Computed values

formula & space group & theory & remark & result \\
\hline
AuHoSeS & P3m1 & r2SCAN+rVV10 & 4f moments left out & net moment 0.00 μB/atom \\
Al3Mg9Sr(0 2 1) & C2/m & r²SCAN & - & adsorption energy of whole H2 in r2SCAN -0.09 eV \\